{"formula": "C1 N1 Nb1 Zr1", "sg": "R3m", "case": "S_{N}, 25% S doping", "xc": "DFT (PBEsol)", "density of states N(E) averaged over approximately EF ± 0.4 eV [states/eV per atom]": 0.242}
{"formula": "Be3 Ga1", "sg": "P-6m2", "case": "neutral V_{Ga}, 48-atom host supercell", "xc": "r2SCAN meta-GGA", "density of states N(E) averaged over approximately EF ± 0.4 eV [states/eV per atom]": 0.209}
{"formula": "Si2 Ti1 W1", "sg": "P-6m2", "xc": "optB88-vdW", "density of states N(E) averaged over approximately EF ± 0.4 eV [states/eV per atom]": 0.529}
{"formula": "Cr1 Hf1 N3 Zr1", "sg": "P3m1", "xc": "DFT (PBE)", "density of states N(E) averaged over approximately EF ± 0.4 eV [states/eV per atom]": 0.336, "near-EF spin polarization [%]": -11.31, "maximum spin magnetic moment on a single atom [μB]": 2.125}
{"formula": "ordered Sn0.375Si0.125Ge0.5", "sg": "P3m1", "case": "Ga_{Si}, 1 out of 4", "xc": "DFT (PBEsol)", "density of states N(E) averaged over approximately EF ± 0.4 eV [states/eV per atom]": 0.133}
{"formula": "pyrite-type palladium diselenide", "case": "neutral V_{Se}, 24-atom host supercell", "xc": "DFT (PBEsol)", "density of states N(E) averaged over approximately EF ± 0.4 eV [states/eV per atom]": 0.586}
{"formula": "HfWO4", "sg": "P4/mmm", "case": "neutral Hf-on-W antisite, 24-atom cell", "xc": "DFT (PBE)", "density of states N(E) averaged over approximately EF ± 0.4 eV [states/eV per atom]": 0.501}
{"formula": "Be2 Ge1 Li1 Pb1", "sg": "P4/nmm", "xc": "WC", "density of states N(E) averaged over approximately EF ± 0.4 eV [states/eV per atom]": 0.185}
{"formula": "Pd1 Pt1 Si2", "sg": "Pmc21", "case": "As_{Si} (next to 4 Pd, 2 Pt and 2 Si), ε_biaxial = +2.4%, strain plane (010) in the ordered-cell basis, As doping level 6.25%", "xc": "DFT (PBE)", "density of states N(E) averaged over approximately EF ± 0.4 eV [states/eV per atom]": 0.298}
{"formula": "ordered VTa0.5Nb0.5O4", "sg": "Pmm2", "xc": "r2SCAN meta-GGA", "density of states N(E) averaged over approximately EF ± 0.4 eV [states/eV per atom]": 0.169, "near-EF spin polarization [%]": 85.25, "maximum spin magnetic moment on a single atom [μB]": 1.689}
{"formula": "ordered Si1.5Ge0.5C", "sg": "P21", "xc": "DFT (PBEsol)", "density of states N(E) averaged over approximately EF ± 0.4 eV [states/eV per atom]": 0.186}
{"formula": "ordered Cr2Ga0.5Al0.5C", "sg": "P-6m2", "case": "P_{C}, 25% P doping", "xc": "WC", "density of states N(E) averaged over approximately EF ± 0.4 eV [states/eV per atom]": 0.877, "near-EF spin polarization [%]": -0.28, "net μ_spin per cell [μB]": 2.447, "maximum spin magnetic moment on a single atom [μB]": 1.174}
{"formula": "LiFeP", "sg": "P4/nmm", "case": "Ni substituting for Fe, 1 in 8", "xc": "DFT (PBE)", "density of states N(E) averaged over approximately EF ± 0.4 eV [states/eV per atom]": 0.377}
{"formula": "As2 Ba1 O1 Ti2", "sg": "P4/mmm", "case": "neutral V_{As}, 24-atom host supercell", "xc": "DFT (PBE)", "density of states N(E) averaged over approximately EF ± 0.4 eV [states/eV per atom]": 0.677}
{"formula": "In3 Sn1", "sg": "I4/mmm", "xc": "revPBE", "remark": "doubtful", "density of states N(E) averaged over approximately EF ± 0.4 eV [states/eV per atom]": 0.473}
{"formula": "ThWB4", "sg": "Cmmm", "case": "Ba substituting for Th, 1 in 4", "xc": "DFT (PBEsol)", "density of states N(E) averaged over approximately EF ± 0.4 eV [states/eV per atom]": 0.237}